DFT results

formula & space group & method & c$_{44}$ [GPa] & Hill-averaged Poisson ratio & isotropic aggregate V$_{P}$ [km s⁻¹] & transverse acoustic velocity v$_{T}$ in polycrystalline form [km s⁻¹] & Debye temperature derived from elastic moduli [K] \\
\hline
TaV3Ga2C2 & P3m1 & MACE-MPA-0 (machine-learned potential) & 120.6 & 0.268 & 6.295 & 3.546 & 504.7 \\